{"compound": "low-density a-InGaZnO4 (ρ = 4.75 g/cm³)", "system": "O atom (bonded to 4 Zn; 2.58 Å from the defect) at an O vacancy holding two H (charge 0; as two H on metals; the missing O was bonded to 2 In and 1 Zn; nearest metals In at 2.1 Å, In at 2.5 Å, Zn at 2.5 Å, Zn at 2.6 Å and Zn at 3.7 Å)", "method": "r2SCAN", "remark": "not checked against measurements; a learned potential made the glass; with the core hole its sign may differ", "O 1s binding energy shift in the initial-state approximation, relative to the O mean in the pristine film [eV]": 0.26, "O 1s binding energy shift in the initial-state approximation, relative to the same atom without the defect [eV]": 0.36}
{"compound": "the reaction Mo(C6H6)(CO)3* → Mo(CO)3* + C6H6* on Mo(110)", "method": "optB88-vdW//rev-vdW-DF2", "remark": "the same calculation in rev-vdW-DF2 missed its lab check; it probably has a faster way to split; only an estimate, as no saddle converged", "Ea from the adsorbed reactant [eV]": 1.02, "ETS − E(gas-phase reactant) [eV]": -4.04}
{"compound": "freestanding HfO2 membrane with (100) faces and 8 cation layers, derived from the tetragonal P42/nmc polymorph", "system": "hkl in the 3.6 × 3.6 × 5.2 Å cell setting, 2 H2O/37 Å² adsorbed on each face", "method": "r²SCAN on r²SCAN+rVV10 geometries", "remark": "the same calculation in r2SCAN+rVV10 missed its lab check", "surface energy γ (mean of both faces, relative to the crystal and free H2O at 0 K) [J m-2]": 0.1}
{"compound": "bare ruthenium(0001)", "system": "reaction [C3H8N]* + HfCp(NMe2)3 → NMe2* + [C3H8N]Hf(C5H5)(NMe2)2* (HfCp(NMe2)3 = (cyclopentadienyl)tris(dimethylamido)hafnium) at a full inhibitor layer of trimethylamine (bound by NMe3 → C3H8N* + ½ H2; 3.2 per nm²), 1.57 nm² supercell, gas pressure 10 Pa", "method": "transition-state theory on r²SCAN+rVV10", "remark": "not checked against measurements; an unconfirmed saddle; the product can fall back, so it assumes a further step that takes 1 s; with estimated vibrations", "log10(r_net / s⁻¹) per site at 150 °C, competing reactions neglected": -26.1, "log10(r_net / s⁻¹) per site at 250 °C, competing reactions neglected": -25.0, "log10(r_net / s⁻¹) per site at 350 °C, competing reactions neglected": -24.3}
{"compound": "Cu(O) Σ11 (113)/[1-10] symmetric tilt grain boundary, fcc Cu host with O at the boundary", "system": "solute on the Cu site 1.0 Å away from the interface plane, boundary area of 0.85 nm² per solute atom", "method": "r2SCAN", "remark": "this method missed its lab check", "impurity segregation energy, bulk Cu interstitial site as zero (negative = exothermic segregation) [eV]": -0.09}
{"compound": "a-SiO2 with 4.1 OH/nm²", "system": "etch step (*O)SiF3 + H2O(g) → *OH + SiF3(OH)(g) (H2O breaking the last Si-O back bond; once the site has reacted with 2 HF), Si site, starting bonds (Å): F 1.56, F 1.57, F 1.57, O 1.60, cell 1.45 nm²", "method": "transition-state theory on rev-vdW-DF2//r²SCAN+rVV10", "remark": "r2SCAN+rVV10 missed its lab check on barriers; one patch of a glass that a learned potential made; one site of one small amorphous model; the surface is metastable, as it has a lower form", "log10 of the reaction rate per free site (s⁻¹) from the gas at 1 Torr and 25 °C": -8.0, "log10 of the reaction rate per free site (s⁻¹) from the gas at 1 Torr and 250 °C": -4.2, "log10 of the reaction rate per free site (s⁻¹) from the gas at 1 Torr and 600 °C": -2.0, "log10 of the first-order rate constant in s⁻¹ for reaction of the adsorbed reactant at 25 °C": -2.9, "log10 of the first-order rate constant in s⁻¹ for reaction of the adsorbed reactant at 250 °C": 3.8, "log10 of the first-order rate constant in s⁻¹ for reaction of the adsorbed reactant at 600 °C": 7.4}
{"compound": "an O vacancy in amorphous In-Zn oxide (In:Zn = 5:1)", "system": "mean over sites", "method": "HSE06 (relaxed in HSE06)", "remark": "a learned potential made the glass; probably too shallow; leaves out levels buried in the valence band, so may be too shallow; some of its traps are shallow in r2SCAN, and may ionise in a larger cell", "occupied defect Kohn–Sham eigenvalue relative to the CBM, charge 0 [eV]": -0.86}
{"compound": "bond cleavage in gaseous WO2Cl⁻ yielding WO2⁻ and a neutral Cl atom", "method": "ωB97M-V//ωB97X-D3(BJ)", "remark": "not checked against measurements", "dissociation energy at 0 K [eV]": 5.29}
{"compound": "orthorhombic ScSi (scandium monosilicide)", "space_group": "Cmcm", "system": "Sc self-interstitial", "method": "r2SCAN", "remark": "not checked against measurements; uses lower magnetic states in which it wasn't relaxed", "pressure derivative of the migration enthalpy, ∂Hm/∂p, for hops along c [Å3]": 3.5, "Vineyard prefactor of the jump rate, c-axis hop [THz]": 2.7, "modulus of the saddle-point imaginary phonon frequency for c-axis migration [THz]": 2.7}
{"compound": "gas-phase reaction WF6 + Si(NH2)4 → W(NHSi(NH2)3)F5 + HF", "system": "second reactant: a molecular model of an amino group; surface modeled: silicon nitride", "method": "transition-state theory with Eckart tunneling on r²SCAN-D4//ωB97X-D3(BJ)", "remark": "not checked against measurements; another of the model's groups binds in the highest saddle, which may lie too low", "common logarithm of the high-pressure limiting rate coefficient in cm³ molecule⁻¹ s⁻¹ at 100 °C": -23.4, "common logarithm of the high-pressure limiting rate coefficient in cm³ molecule⁻¹ s⁻¹ at 200 °C": -21.8, "common logarithm of the high-pressure limiting rate coefficient in cm³ molecule⁻¹ s⁻¹ at 300 °C": -20.7, "common logarithm of the high-pressure limiting rate coefficient in cm³ molecule⁻¹ s⁻¹ at 400 °C": -19.9}
{"compound": "orthorhombic AuGeNa", "space_group": "Imm2", "system": "crystal structure from r²SCAN, cell edges a, b, c in order of increasing length", "method": "PBEsol", "ballistic conductance per unit area across the (001) plane [×10¹⁵ S/m²]": 0.385, "ballistic conductance per unit area across the (100) plane [×10¹⁵ S/m²]": 0.504, "ballistic conductance per unit area across the (010) plane [×10¹⁵ S/m²]": 0.291, "ballistic conductance per unit area across the (110) plane [×10¹⁵ S/m²]": 0.448, "ballistic conductance per unit area across the (101) plane [×10¹⁵ S/m²]": 0.481, "ballistic conductance per unit area across the (011) plane [×10¹⁵ S/m²]": 0.339}
{"compound": "unsupported 6-cation-layer ZrO2 (010) slab cleaved from the antipolar Pbca phase", "system": "hkl in the 10.1 × 5.3 × 5.1 Å cell setting, 5 H2O/51 Å² adsorbed on each face", "method": "PBEsol on r²SCAN+rVV10 geometries", "remark": "not checked against measurements; some molecules are loosely bound and turn easily; sensitive to the arrangement of H", "absolute vacuum-level difference between the two surfaces [eV]": 0.01}
{"compound": "VCl(g) + e⁻ → V⁻(g) + Cl(g)", "method": "B2GP-PLYP-D3(BJ)//ωB97X-D3(BJ)", "remark": "not checked against measurements", "thermochemical onset at 0 K [eV]": 3.85}
{"compound": "Hf0.5Zr0.5O2 (polar orthorhombic Pca2₁) doped with Sc on 6.25% of the cation sublattice and charge-balanced by vacancies on 1.56% of O sites", "system": "stress-free cell, one SQS of composition Hf15Zr15Sc2O63, uniform +P to -P reversal, polar ↔ spacer layers", "method": "r²SCAN+rVV10", "remark": "not checked against measurements; another path to the same state is lower", "polarization reversal barrier [meV per formula unit]": 105.9}
{"compound": "gas-phase reaction Ni(Me-amd)2 → Ni(CH3NC(CH3)NCH2) + HMe-amd", "system": "HMe-amd: N,N'-dimethylacetamidine, Me-amd: N,N'-dimethylacetamidinate", "method": "optB88-vdW//PBE0-D3(BJ)", "remark": "the same calculation in ωB97M-V missed its lab check on main-group barriers; the saddle lies below the separated products; a bond opens before this saddle, over an unknown barrier", "transition-state enthalpy relative to reactants at 298 K, one step [kJ mol⁻¹]": 189.2}
{"compound": "amorphous Al2O3 with 7.2 OH per nm²", "system": "surface O atom (bonded to H and 2 Al; donating an H bond to O; 2.5 Å below the adsorbate-free surface's top heavy atom) beside reacted AlMe3 (split into C2H6Al (on O) and CH3 (on Al)), coverage 0.90 per nm²", "method": "PBEsol ΔSCF on r²SCAN+rVV10 geometries", "remark": "its lab check passed, but had no case like this; one small patch, and a learned potential made the glass; the surface is metastable, as it has a lower form; other products may be lower", "binding energy Eb of the oxygen 1s level with respect to the vacuum level of the surface without adsorbates (calibrated to one measured line) [eV]": 538.09, "oxygen 1s core-electron binding energy shift (ΔCEBE) from the same level in the substrate [eV]": 2.05}
{"compound": "(2×1)-reconstructed Si(100) surface with one Si–OH and one Si–H per dimer, all Si–OH on the same side of the row", "system": "surface O atom (bonded to 2 Si; 1.4 Å below the adsorbate-free surface's top heavy atom) beside reacted H2O2 (split into 2 × OH (on Si)), surface concentration Γ = 0.85 nm⁻²", "method": "HSE06 ΔSCF on r²SCAN+rVV10 geometries", "remark": "other products may be lower", "binding energy Eb of the oxygen 1s level with respect to the vacuum level of the surface without adsorbates (calibrated to one measured line) [eV]": 535.70}
{"compound": "surface reaction SiFI* → SiF* + I* on the Ni-terminated δ-Ni2Si(100) surface (axes b < a < c)", "method": "harmonic transition-state theory on optB88-vdW//rev-vdW-DF2", "remark": "the same calculation in rev-vdW-DF2 missed its lab check on barriers; the saddle is mainly another motion than the bond's breaking", "log10(k_rev/s⁻¹) at 300 °C, per site at unit coverages": 7.7}
{"compound": "the reaction CO* → C* + O* on Co/Si-terminated CoSi(100)", "method": "rev-vdW-DF2", "dTS(C-O), breaking bond [angstrom]": 1.86, "imaginary frequency of the transition state (magnitude, rigid slab) [cm-1]": 394, "net adsorbate charge at the transition state from Bader analysis [e]": -1.78, "ZPVE correction to the forward barrier height [eV]": -0.08}
{"compound": "β-Si3N4", "space_group": "P63/m", "system": "Pd on Si's site, net spin 1 μB at charge +1 and 2 μB at charge 0", "method": "r2SCAN", "remark": "the spin is unsure; from an extrapolated curve; such barriers missed their lab check, and real ones can be far lower", "Marcus barrier for hole capture in charge state 0 [eV]": 0.09}
{"compound": "4H-SiC", "space_group": "P63mc", "system": "interstitial Au, in its lowest form at each charge", "method": "HSE06", "remark": "not checked against measurements", "Ω_rel for q = +1 with EF at the valence-band maximum [Å3]": 17.5, "defect relaxation volume in charge state +1 at EF = E_CBM [Å3]": 17.9, "rate of change of the formation energy with equibiaxial tensile strain in (001), charge +1, Fermi level at the top of the valence band [meV/%]": -486, "strain sensitivity of the defect formation energy under [100] uniaxial tensile stress, signed minimum over orientations (q = +1, Fermi level at VBM) [meV/%]": -195, "upper limit over orientations of the formation energy vs. tensile strain slope, uniaxial stress along [100], charge +1, Fermi energy at the valence band edge [meV/%]": -191}
{"compound": "O vacancy with 2 added H atoms near the amorphous Al2O3/amorphous InGaZnO4 interface", "system": "z = 6.4 Å into amorphous InGaZnO4, with z = 0 at interface 1", "method": "HISS", "remark": "one site in one model; shallow levels aren't counted; the passivant doesn't stay bonded at the defect; includes a wider rearrangement of the stack; its depth differs with its charge", "lowest-formation-energy charge state with the Fermi level at the valence band edge of amorphous InGaZnO4 [e]": 4, "stable charge q with the Fermi energy at the amorphous InGaZnO4 conduction-band edge [e]": 2}
{"compound": "bare Cu(111) surface relative to amorphous TiO2 with 4.1 OH nm⁻²", "system": "initial uptake of (cyclopentadienyl)trimethoxohafnium with no inhibitor, under 10 Pa of precursor", "method": "transition-state theory on optB88-vdW//r²SCAN+rVV10 (no better than guessing on published processes)", "remark": "r2SCAN+rVV10 missed its lab check on sticking probabilities; first steps on ideal surfaces, not a film's selectivity; one patch of a glass that a learned potential made; the limits are for a further step that takes 1 s or no time; this approach missed its lab check on selectivity; uptake on TiO2 may be too high", "lower bound on the orders of magnitude by which uptake is faster on Cu(111) than on TiO2 at 150 °C": -6.0, "lower bound on the orders of magnitude by which uptake is faster on Cu(111) than on TiO2 at 250 °C": -8.6, "lower bound on the orders of magnitude by which uptake is faster on Cu(111) than on TiO2 at 350 °C": -10.5, "upper bound for the uptake rate on Cu(111) relative to that on TiO2, as log10, at 150 °C": -4.4, "upper bound for the uptake rate on Cu(111) relative to that on TiO2, as log10, at 250 °C": -5.1, "upper bound for the uptake rate on Cu(111) relative to that on TiO2, as log10, at 350 °C": -5.5}
{"compound": "α-GeTe", "space_group": "R3m", "system": "As on Ge's site, with the pure elements as reservoirs", "method": "rev-vdW-DF2 with HSE06 band edges", "remark": "not checked against measurements", "formation energy ΔEf with the Fermi level at the center of the bandgap [eV]": 0.70, "favoured charge state with the Fermi energy at the middle of the band gap [e]": 1}